Computed values

| compound | space group | method | atomic volume [Å³ per atom] |
|---|---|---|---|
| ZrTiW2N2 | Amm2 | r²SCAN+SOC | 13.2 |
| orthorhombic MoGeSi | No. 22 | GGA-PBEsol | 14.1 |